DFT results

WO(C$_6$H$_6$)(ads) on W(110) was studied in rev-vdW-DF2 (remark: an adsorbate's ring lies on the surface, and has nearly left its metal), where its C-H bond length within the adsorbate equals 1.15 Å and its W-O bond length within the adsorbate equals 1.89 Å. surface-bound Ru(CH$_3$CH(CH$_2$)CH$_3$)Cl$_3$ on RuAl(110) with mixed aluminum–ruthenium termination was studied in rev-vdW-DF2, where its C-H bond length within the adsorbate equals 1.23 Å, its longest C-C bond length within the adsorbate equals 1.54 Å and its longest Ru-Cl bond length within the adsorbate equals 2.48 Å.